Simulation summary

harmonic transition-state theory on r2SCAN+rVV10//rev-vdW-DF2 gives the dissociation of adsorbed HCOOH into adsorbed CHOH and O on C2H5-precovered Ru(0001) (4.9 C2H5 per nm²) (surface cell area 1.02 nm²) (remark: the same calculation in rev-vdW-DF2 missed its lab check on clean surfaces' barriers; the layer has a lower arrangement that the search missed; the barrier may be too high, as the path starts above the reactants' lowest state; the search may have missed a lower arrangement of the layer) a 200 °C forward rate constant, log10(k/s⁻¹) of -0.4, a 300 °C forward rate constant, log10(k/s⁻¹) of 1.8, a 400 °C forward rate constant, log10(k/s⁻¹) of 3.3 and a decadic logarithm of the reactive sticking coefficient at 300 °C in the absence of blocking by the layer of -7.4.

harmonic transition-state theory on optB88-vdW//rev-vdW-DF2 gives the loss of one Cl atom from adsorbed SiClF to the Co/Si-terminated CoSi2(110) surface, leaving SiF* and Cl* (remark: the same calculation in rev-vdW-DF2 missed its lab check on barriers) a 200 °C forward rate constant, log10(k/s⁻¹) of 7.7, a 300 °C forward rate constant, log10(k/s⁻¹) of 8.6, a 400 °C forward rate constant, log10(k/s⁻¹) of 9.2 and a log10 of the reverse reaction rate per site in s⁻¹ at unit coverages and 300 °C of 6.7.

harmonic transition-state theory on optB88-vdW//rev-vdW-DF2 predicts that the bond-breaking step CH3CH(CH3)OH* → CH3CH(CH2)OH* + H* on fluorine-precovered rhodium (111), 9.9 F nm⁻² (surface cell area 1.01 nm²) (remark: the same calculation in rev-vdW-DF2 missed its lab check on clean surfaces' barriers; may be too fast, as any rise to the separated fragments isn't counted) has a 200 °C forward rate constant, log10(k/s⁻¹) of 4.4, a 300 °C forward rate constant, log10(k/s⁻¹) of 5.9 and a 400 °C forward rate constant, log10(k/s⁻¹) of 6.9.

harmonic transition-state theory on r2SCAN+rVV10//rev-vdW-DF2 predicts that the reaction RuCp2* → Ru(cyclo[CCHCHCHCH])(Cp)* + H* on Al/Ru-terminated RuAl(110) (remark: the same calculation in rev-vdW-DF2 missed its lab check on barriers; the slab's lower magnetic state isn't used) has a 200 °C forward rate constant, log10(k/s⁻¹) of 11.7, a 300 °C forward rate constant, log10(k/s⁻¹) of 12.0, a 400 °C forward rate constant, log10(k/s⁻¹) of 12.2 and a reactive sticking coefficient at 300 °C (log10) of 0.0.

harmonic transition-state theory on rev-vdW-DF2 predicts that the dissociation of adsorbed (CH3)2NNH2 into adsorbed CH3N(CH2)NH2 and H on CO-precovered Mo(110) (10.7 CO per nm²) (surface cell area 1.12 nm²) (remark: this method missed its lab check on clean surfaces' barriers; the barrier may be too high, as the path starts above the reactants' lowest state; may be too fast, as any rise to the separated fragments isn't counted; further bonds break past the saddle) has a 200 °C forward rate constant, log10(k/s⁻¹) of 4.5, a 300 °C forward rate constant, log10(k/s⁻¹) of 6.1 and a 400 °C forward rate constant, log10(k/s⁻¹) of 7.2.

harmonic transition-state theory on RPBE//rev-vdW-DF2 predicts that the dissociation of adsorbed Al(CH3)2Cl into adsorbed Al(CH3)2 and adsorbed Cl on the Al-terminated (110) surface of Al3Ta precovered with 8.6 Cl per nm² (surface cell area 1.4 nm²) (remark: the surface itself rearranges; an adsorbed state may be short-lived; the layer has a lower arrangement that the search missed; the layer rearranges into a higher form than its reference, and a lower one may exist; may include a further rebuilding of the surface; may be too fast, as any rise to the separated fragments isn't counted; the reactant is unbound in this method, so this means little) has a 200 °C forward rate constant, log10(k/s⁻¹) of 7.1, a 300 °C forward rate constant, log10(k/s⁻¹) of 8.4 and a 400 °C forward rate constant, log10(k/s⁻¹) of 9.3.

harmonic transition-state theory on optB88-vdW//rev-vdW-DF2 gives H2O* → OH* + H* on acac-precovered Ir(211) (1.6 acac/nm²) (1.82 nm² cell, acac: acetylacetonate) (remark: the same calculation in rev-vdW-DF2 missed its lab check on clean surfaces' barriers; the layer rearranges into a lower form than its reference; the layer has a lower arrangement that the search missed; counts from the reactant's rearranged layer; the top may be too high, as its layer is in a higher form than the reactant's; the search may have missed a lower arrangement of the layer) a 200 °C forward rate constant, log10(k/s⁻¹) of 6.4, a 300 °C forward rate constant, log10(k/s⁻¹) of 7.5 and a 400 °C forward rate constant, log10(k/s⁻¹) of 8.4.

harmonic transition-state theory on RPBE//rev-vdW-DF2 gives the reaction Al(CH3CH(CH2)CH3)2(iPr-amd)* → Al(CH3CH(CH2)CH3)(iPr-amd)* + CH3CH(CH2)CH3* on Al-terminated NiAl(100) (iPr-amd: N,N'-diisopropylacetamidinate) (remark: the reactant is unbound in this method, so this means little) a 200 °C forward rate constant, log10(k/s⁻¹) of 8.3, a 300 °C forward rate constant, log10(k/s⁻¹) of 9.1 and a 400 °C forward rate constant, log10(k/s⁻¹) of 9.7.

harmonic transition-state theory on r2SCAN+rVV10//rev-vdW-DF2 gives the surface reaction MoCl5_ad → MoCl4_ad + Cl_ad on Si-terminated MoSi2(112) (tetragonal phase) in the presence of 5.6 coadsorbed I per nm² (surface cell area 1.24 nm²) (remark: the same calculation in rev-vdW-DF2 missed its lab check on clean surfaces' barriers; the surface itself rearranges; the layer rearranges into a higher form than its reference, and a lower one may exist; the search may have missed a lower arrangement of the layer) a 200 °C forward rate constant, log10(k/s⁻¹) of 10.5, a 300 °C forward rate constant, log10(k/s⁻¹) of 10.9, a 400 °C forward rate constant, log10(k/s⁻¹) of 11.2 and a log10 of the reverse reaction rate per site in s⁻¹ at unit coverages and 300 °C of 11.7.

harmonic transition-state theory on rev-vdW-DF2 predicts that the reaction Ta(N(CH3)2)5* → Ta(N(CH3)2)4* + N(CH3)2* on N-terminated ε-TaN(10-11) (remark: this method missed its lab check on barriers) has a 200 °C forward rate constant, log10(k/s⁻¹) of 10.8, a 300 °C forward rate constant, log10(k/s⁻¹) of 11.3, a 400 °C forward rate constant, log10(k/s⁻¹) of 11.6 and a log10 of the reverse reaction rate per site in s⁻¹ at unit coverages and 300 °C of -11.1.

harmonic transition-state theory on rev-vdW-DF2 gives the surface step Al(CH3)2Cl* + ZrBr4* → Al(CH3)2BrCl* + ZrBr3* at the Al-terminated (110) facet of D0_23-type ZrAl3 (remark: this method missed its lab check on barriers; the saddle is only one stage's, and another may be higher; a much lower path may exist; DFT didn't follow the whole path) a common logarithm of the rate constant of the forward reaction in s⁻¹ per site, at 200 °C and unit coverages of -5.8, a common logarithm of the rate constant of the forward reaction in s⁻¹ per site, at 300 °C and unit coverages of -2.4, a common logarithm of the rate constant of the forward reaction in s⁻¹ per site, at 400 °C and unit coverages of 0.0 and a log10 of the reverse reaction rate per site in s⁻¹ at unit coverages and 300 °C of 3.5.